We ran r²SCAN on triclinic SmHgW2O8 in No. 2 and found that its cell volume per atom is 15.5 Å3/atom. We ran PBE0 on LuBO3 in P-62c (remark: without LO-TO splitting) and found that its highest phonon wavenumber at q = 0 (without LO–TO splitting) is 1263 1/cm. We ran Eliashberg theory (on r2SCAN's linear response, with PBEsol's spin-orbit correction) on tetragonal LiInPb2 in No. 123 (spin-orbit: if heavy) and found that its clean-limit coherence length (r2SCAN, with any SOC correction) is 90 nm, its superconducting gap variation across the Fermi surface (r2SCAN, SOC-corrected where applicable) is 21 % and its λep⟨(ħω)²⟩ in r²SCAN, including any correction for spin–orbit coupling is 76 meV². We ran Boltzmann equation in PET-MAD, on a structure that the potential relaxed and DFT didn't on Cs2AgAl5Sb6 in P-4m2 (temperature: 300) and found that its Λ at κ_cum/κL = 0.5 (MLP-based phonon BTE, 300 K) is 18.4 nm, its phonon thermal conductivity along a at 300 K from the BTE with MLIP force constants is 1.27 W/m-K, its κL along b at 300 K (BTE, MLIP) is 1.27 W/m-K and its lattice thermal conductivity along [001] at 300 K obtained by solving the BTE with MLIP force constants is 1.38 W/m-K. When tetragonal Ga4SnSb2Te in No. 121 is calculated with r2SCAN+rVV10, the lattice thermal conductivity along the a axis at 300 K from the Boltzmann transport equation with r2SCAN is 14.89 W/m-K, the lattice contribution to the thermal conductivity along b at 300 K (Boltzmann transport, r2SCAN meta-GGA) is 14.89 W/m-K, the lattice thermal conductivity along [001] at 300 K obtained by solving the BTE with r2SCAN force constants is 13.39 W/m-K, the κ-weighted median phonon MFP (r2SCAN, BTE, 300 K) is 192.9 nm, the isotopically pure average lattice thermal conductivity at 300 K (r2SCAN, BTE) is 14.65 W/m-K and the four-phonon (4ph) share of scattering among the phonons responsible for heat transport at 300 K from the Peierls–Boltzmann equation in r2SCAN is 12.6 %. When ZnAl3GeN5 in P2221 is calculated with r²SCAN (remark: without LO-TO splitting), the highest phonon wavenumber at q = 0 (without LO–TO splitting) is 870 1/cm. We ran HSE06 on orthorhombic ThRu4As10P2 in No. 47 and found that its computed direct gap Eg^dir is 0.88 eV. When trigonal Zr3C2Br2 in No. 164 is calculated with r²SCAN, the net magnetization is 0.00 μ_B/atom. When rhombohedral Ca5Sm2Rh in No. 166 is calculated with r2SCAN, for the best-conducting or the mean polarisation (remark: above a zero of ε1 at 4.04 eV that is too damped to count), the lowest plasmon resonance energy (max-conductivity or avg. polarization) is 9.59 eV. When orthorhombic ZnTa2O6 in No. 60 is calculated with r2SCANh (remark: without LO-TO splitting), the highest phonon wavenumber at q = 0 (without LO–TO splitting) is 905 1/cm. We ran r2SCAN+D4 on HgV2O6 in Cmce and found that its density ρ is 5.17 g/cm^3 and its energy relative to competing phases is 28 meV per atom. When monoclinic Cu2ZnNiO4 in No. 13 is calculated with r2SCAN+U, the cell volume per atom is 9.8 Å3/atom. When tetragonal Dy2YPbB in No. 123 is calculated with r²SCAN, the ΔHf is -0.55 eV atom⁻¹. When BaCdO2 in Pnma is calculated with HSE06, the ΔHf is -1.84 eV atom⁻¹. When monoclinic SiB2O5 in No. 4 is calculated with HSE06, the cell volume per atom is 9.6 Å3/atom. When the (201) surface of AuIr3O8 in Cmmm is calculated with r²SCAN, the specific surface energy is 1.27 J/m^2.